Calculated properties

DFT-LDA run on YZrCoNiAl [Pmm2], 2 + 2 superlattice (remark: doubtful: it includes the strain energy of another functional's geometry) finished: ΔHf = -0.5 eV atom⁻¹
vdW-DF3-opt2 run on PtPdV [Pmmm], 1/1 superlattice finished: ΔHf = -0.4 eV atom⁻¹
r2SCAN meta-GGA run on In4Rh2YLa [Amm2], 1/1 superlattice finished: ΔHf = -0.7 eV atom⁻¹
DFT (PBEsol) run on SnGa2Al2Ca2Ge [Cmmm], 1/1 superlattice finished: ΔHf = -0.3 eV atom⁻¹
SCAN run on PdPtSi [P4/nmm] (remark: doubtful: it includes the strain energy of another functional's geometry) finished: ΔHf = -0.8 eV atom⁻¹
DFT-LDA run on SnIrSe [P2_1/c] (remark: doubtful: it includes the strain energy of another functional's geometry) finished: ΔHf = -0.4 eV atom⁻¹
PET-MAD-S 1.6 (machine-learned potential) run on Ga4In2AuCuLa2 [Pmm2], 2/2 superlattice finished: ΔHf = -0.6 eV atom⁻¹
PET-MAD-S 1.6+D3(BJ) (machine-learned potential) run on Ac2H2ClFI2 [R3m], 1 + 1 superlattice finished: ΔHf = -2.1 eV atom⁻¹
HSE06 hybrid DFT run on B4SbAsP2 [Pm], 2 + 2 superlattice finished: ΔHf = -0.1 eV atom⁻¹
BEEF-vdW run on Nb2Ti [Cmcm] (remark: doubtful: it includes the strain energy of another functional's geometry) finished: ΔHf = 0.0 eV atom⁻¹
PET-OMat-S (machine-learned potential) run on Mg2YSiGe [Cmme], 2 + 2 superlattice finished: ΔHf = -0.4 eV atom⁻¹
MS0 run on D022 titanium trialuminide [I4/mmm] finished: ΔHf = -0.4 eV atom⁻¹ [experiment: formation enthalpy = -34 kcal/mol, or -0.369 eV/atom]